At the HSE06+BSE level, SiF4 (I-43m) (at 2 GPa) shows a binding energy of the lowest direct exciton of 3.407 eV, an energy of the lowest bright exciton of 8.592 eV and a refractive index at 589 nm with excitons of 1.389.

At the G0W0+BSE level, K2HfCl2I4 (C2/m) (-1.2% uniaxial strain along [001]) shows a binding energy of the lowest direct exciton of 0.980 eV, an energy of the lowest bright exciton of 3.553 eV and a refractive index at 589 nm with excitons of 1.982.